r2SCAN+rVV10 run on Ag6 Al2 Ir1 Ni3 (P3m1, No. 156) finished: volume = 14.6 Å³/atom